Task: estimate the r²SCAN result for a (0001) slab of LaHfTaO6 in P312 (against: SiC) (remark: about 2.2 eV more on a face of like energy).
Answer: VBM depth below vacuum (semi-local functional) 5.21 eV and E_vac − E_CBM (semilocal DFT) 0.41 eV

Q: What does r²SCAN+rVV10 give for a (001) slab of ZrW2O8 in P-1?
A: The VBM depth below vacuum (semi-local functional) is 9.14 eV and the E_vac − E_CBM (semilocal DFT) is 7.14 eV.

Task: estimate the r²SCAN+rVV10 result for the (01-12) surface of CaSnF6 in R-3 (atoms: as cut, against: CdTe).
Answer: VBM depth below vacuum (semi-local functional) 10.85 eV, E_vac − E_CBM (semilocal DFT) 4.49 eV, ΔEc relative to CdTe without a hybrid functional -0.16 eV, semilocal valence band offset (hole barrier) from CdTe 5.35 eV and lower of the electron and hole injection barriers from CdTe in non-hybrid DFT -0.16 eV

Task: estimate the r²SCAN+rVV10 result for a (100) slab of Ba2(PO4)I in Pbca.
Answer: VBM depth below vacuum (semi-local functional) 7.44 eV and E_vac − E_CBM (semilocal DFT) 2.52 eV

Q: What does r²SCAN+rVV10 give for a (21-30) slab of SnP2O7 in P63/m?
A: The VBM depth below vacuum (semi-local functional) is 10.38 eV and the E_vac − E_CBM (semilocal DFT) is 5.22 eV.

Task: estimate the r²SCAN+rVV10 result for a (010) slab of Nb5V7O30 in P2.
Answer: VBM depth below vacuum (semi-local functional) 8.93 eV and E_vac − E_CBM (semilocal DFT) 7.06 eV

Q: What does r²SCAN+rVV10 give for a (001) slab of BiIn3S6 in C2/m?
A: The VBM depth below vacuum (semi-local functional) is 6.54 eV and the E_vac − E_CBM (semilocal DFT) is 5.14 eV.

Task: estimate the r²SCAN+rVV10 result for the (0001) surface of Ta4V2Re4O29 in R32 (remark: the crystal distorts in a learned potential).
Answer: VBM depth below vacuum (semi-local functional) 9.31 eV and E_vac − E_CBM (semilocal DFT) 7.76 eV

Task: estimate the r²SCAN+rVV10 result for the (011) surface of TlBa2AlS4 in Pnma.
Answer: VBM depth below vacuum (semi-local functional) 5.67 eV and E_vac − E_CBM (semilocal DFT) 2.34 eV

Q: What does r²SCAN+rVV10 give for a (100) slab of Ag2Nb3O7F3 in P21?
A: The VBM depth below vacuum (semi-local functional) is 8.24 eV and the E_vac − E_CBM (semilocal DFT) is 6.31 eV.

Q: What does r²SCAN give for the (001) surface of Cs2SnF4 in Pnma?
A: The VBM depth below vacuum (semi-local functional) is 3.48 eV and the E_vac − E_CBM (semilocal DFT) is 0.81 eV.

Task: estimate the r²SCAN+rVV10 result for a (110) slab of half-Heusler ScPtSb in F-43m (atoms: as cut).
Answer: VBM depth below vacuum (semi-local functional) 4.27 eV and E_vac − E_CBM (semilocal DFT) 3.52 eV